According to PBEsol ΔSCF on r2SCAN+rVV10 geometries, a C atom (in C5H14NOSn; bonded to 3 H and C; one of 2 alike) of the adsorbed product of the step O-Sn(iPr)(NMe2)2* + H2O → O-Sn(iPr)(NMe2)(OH)* + HNMe2 (earlier: Sn(iPr)(NMe2)3 binds at O-H and loses NMe2 as HNMe2) on hydroxylated (0001) surface of wurtzite ZnO with 5.6 bridging OH groups per nm² (at a coverage of 0.92/nm²) (remark: its lab check passed, but had no case like this; the slab has an unscreened polarization field; the slab's own field lowers the top's lines by roughly 0.2 eV against the substrate's; the product may have lower forms) has an EB(C 1s) (adsorbate-free surface E_vac = 0, calibrated to one experimental line) of 288.28 eV.

At the HSE06 ΔSCF on r2SCAN+rVV10 geometries level, a C atom (in C11H20O2; bonded to 4 C; C-C 1.52 to 1.54 Å) of reacted 2,2,6,6-tetramethyl-3,5-heptanedione (enol) (inserted into a surface Si-N bond) on amorphous Si3N4 with 4.3 NH2 and 4.3 NH per nm² (coverage 0.43 per nm²) (remark: its lab check passed, but had no case like this; one small patch, and a learned potential made the glass; the surface is metastable, as it has a lower form; other products may be lower) shows an EB(C 1s) (adsorbate-free surface E_vac = 0, calibrated to one experimental line) of 289.78 eV.

At the HSE06 ΔSCF on r2SCAN+rVV10 geometries level, a C atom (in C4H12N2Sb; bonded to 3 H and N; one of 4 alike) of the adsorbed product of the step O-H* + Sb(NMe2)3 → O-Sb(NMe2)2* + HNMe2 on hydroxyl-covered (0001) face of alpha-Al2O3 bearing 15.3 bridged OH groups per square nanometre (at a coverage of 0.73/nm²) (remark: its lab check passed, but had no case like this; the product may have lower forms; less sure, as electrons probably drifted into a level that the hole pulls down) shows an EB(C 1s) (adsorbate-free surface E_vac = 0, calibrated to one experimental line) of 290.13 eV.

At the PBEsol ΔSCF on r2SCAN+rVV10 geometries level, a C atom (bonded to 2 H and 2 C; one of 2 alike) of intact adsorbed BuPO3H2 on Ru(0001), with a quarter layer of O in hcp hollows (2×2) (coverage 0.57 per nm²) (remark: its lab check passed, but had no case like this) shows a C 1s BE (vs. EF, one-point calibration to experiment) of 284.34 eV.

At the HSE06 ΔSCF on r2SCAN+rVV10 geometries level, a C atom (bonded to 3 H and C; one of 3 alike) of intact adsorbed Sc(MeCp)3 on OH-terminated α-cristobalite SiO2(101) bearing 4.9 single Si–OH groups per square nanometer (at a coverage of 0.61/nm²) (remark: its lab check passed, but had no case like this; partly dissociated, with a bond stretched by over 18%) shows an EB(C 1s) (adsorbate-free surface E_vac = 0, calibrated to one experimental line) of 290.11 eV.

At the RPBE ΔSCF on r2SCAN+rVV10 geometries level, a C atom (in C10H9Co2O4; bonded to C, and to 3 Ir of the surface) of reacted dicobalt hexacarbonyl tert-butylacetylene (split into C10H9Co2O4 (on Ir), 2 × CO (on Ir) and H (on Ir)) on bare (111)-oriented iridium surface (at a coverage of 0.63/nm²) (remark: its lab check passed, but had no case like this; other products may be lower) shows a C 1s BE (vs. EF, one-point calibration to experiment) of 284.18 eV.

According to r2SCAN ΔSCF on r2SCAN+rVV10 geometries, a C atom (in C11H24HfN3; bonded to H, 2 C and Hf; one of 5 alike) of reacted HfCp(NMe2)3 (turned into C11H24HfN3 (with H from the slab, on Hf and O)) on hydroxylated m-HfO2(001) at a bridging OH coverage of 7.6 nm⁻² (at a coverage of 0.95/nm²) (remark: its lab check passed, but had no case like this; other products may be lower) has an EB(C 1s) (adsorbate-free surface E_vac = 0, calibrated to one experimental line) of 290.03 eV.

At the r2SCAN ΔSCF on r2SCAN+rVV10 geometries level, a C atom (in C6H14N; bonded to H, N and 2 C; C-N 1.51 Å, C-C 1.53 Å) of the adsorbed product of the step SiH3(NiPr2) → SiH3* + NiPr2* on W(110)-(2×1) with 0.5 ML of O in threefold hollow sites (at a coverage of 0.88/nm²) (remark: its lab check passed, but had no case like this; the product may have lower forms) shows a C 1s BE (vs. EF, one-point calibration to experiment) of 284.95 eV.

According to r2SCAN ΔSCF on r2SCAN+rVV10 geometries, a C atom (bonded to 3 H and Al; one of 2 alike) of intact adsorbed AlMe3 on bare Ge(100), with buckled dimers (p(2×2)) (coverage 0.78 per nm²) (remark: its lab check passed, but had no case like this; at best metastable, as a reacted form is lower) has an EB(C 1s) (adsorbate-free surface E_vac = 0, calibrated to one experimental line) of 288.28 eV.

According to r2SCAN ΔSCF on r2SCAN+rVV10 geometries, a C atom (bonded to H, C and N; 1.6 Å above the adsorbate-free surface's top heavy atom) of intact adsorbed imidazole on hydroxylated m-ZrO2(-111) at a bridging OH coverage of 4.5 nm⁻² (at a coverage of 0.75/nm²) (remark: its lab check passed, but had no case like this) has an EB(C 1s) (adsorbate-free surface E_vac = 0, calibrated to one experimental line) of 290.60 eV.

According to PBEsol ΔSCF on r2SCAN+rVV10 geometries, a C atom (in C4F3; bonded to C and F, and to O of the surface; C-C 1.34 Å, C-F 1.36 Å, C-surface O 1.26 Å) of reacted hexafluorobutadiene (split into 3 × F (on La) and C4F3 (on La and O)) on unfunctionalized (0001) face of hexagonal La2O3 (at a coverage of 0.83/nm²) (remark: its lab check passed, but had no case like this; other products may be lower; a little less sure, as it converged slowly) has an EB(C 1s) (adsorbate-free surface E_vac = 0, calibrated to one experimental line) of 293.61 eV.

At the r2SCAN ΔSCF on r2SCAN+rVV10 geometries level, a C atom (bonded to 3 H and N; one of 8 alike) of intact adsorbed Sn(NMe2)4 on bare GaN(10-10) surface (at a coverage of 1.01/nm²) (remark: its lab check passed, but had no case like this) shows an EB(C 1s) (adsorbate-free surface E_vac = 0, calibrated to one experimental line) of 290.86 eV.

At the r2SCAN ΔSCF on r2SCAN+rVV10 geometries level, a C atom (in CH3Al; bonded to 3 H and Al) of the adsorbed product of the step AlMe2* → AlMe* + Me* (earlier: AlMe3 monomer dissociates at its bond to Me) on pristine (101) facet of anatase TiO2 (at a coverage of 0.86/nm²) (remark: its lab check passed, but had no case like this; the product may have lower forms) shows an EB(C 1s) (adsorbate-free surface E_vac = 0, calibrated to one experimental line) of 288.93 eV.

According to r2SCAN ΔSCF on r2SCAN+rVV10 geometries, a C atom (in C2H5Zn; bonded to 2 H, C and Zn) of the adsorbed product of the step ZnEt2 → ZnEt* + Et* on bare InP(110) surface (at a coverage of 0.68/nm²) (remark: its lab check passed, but had no case like this; the product may have lower forms) has an EB(C 1s) (adsorbate-free surface E_vac = 0, calibrated to one experimental line) of 288.84 eV.

According to r2SCAN ΔSCF on r2SCAN+rVV10 geometries, a C atom (in C12H31MoN4; bonded to N and 3 C; one of 2 alike) of reacted Mo(NtBu)2(NMe2)2 (turned into C12H31MoN4 (with H from the slab, on O)) on Si(100)-(2×1) slab with one OH at the same end of every dimer in a row and one H at the opposite end (at a coverage of 0.42/nm²) (remark: its lab check passed, but had no case like this; the surface is metastable, as it has a lower form; other products may be lower) has an EB(C 1s) (adsorbate-free surface E_vac = 0, calibrated to one experimental line) of 290.75 eV.

At the PBEsol ΔSCF on r2SCAN+rVV10 geometries level, a C atom (bonded to N and 3 C; one of 2 alike) of intact adsorbed SiH2(NHtBu)2 on bare (110)-oriented molybdenum surface (at a coverage of 0.65/nm²) (remark: its lab check passed, but had no case like this; at best metastable, as a reacted form is lower) shows a C 1s BE (vs. EF, one-point calibration to experiment) of 286.51 eV.